Calculated properties

| formula | symmetry | method | result |
|---|---|---|---|
| Lu2ScAlO6 | C2/m | DD-r2SCANH | calculated smallest direct gap 6.626 eV |
| KLaRu2O6 (potassium lanthanum ruthenium oxide) | C2/m, No. 12 | HSE06 hybrid DFT | calculated band gap 1.99 eV |